Calculated properties

We ran r2SCAN on a free-standing 1.52 nm diameter [111] nanowire of iridium (Fm-3m) (85-atom repeat unit) (remark: not checked against measurements) and found that its energy ΔE above the bulk crystalline phase (T = 0 K) is 0.751 eV/atom and its excess energy per unit nominal surface area at 0 K is 3.20 J/m^2.
We ran RPBE on rescaled r2SCAN geometries on a free-standing 4.28 nm thick (010) film of titanium disilicide (Cmcm) (31-atomic-layer slab, Si-terminated on both sides, unrelaxed spacing of 1.99 Å to the subsurface Ti layer) (remark: not checked against measurements) and found that its formation energy per atom relative to the bulk compound at 0 K (chemical potential of excess atoms taken from silicon in the diamond structure) is 0.066 eV/atom and its surface energy per nominal area at 0 K (excess atoms referenced to diamond-cubic Si) is 1.56 J/m^2.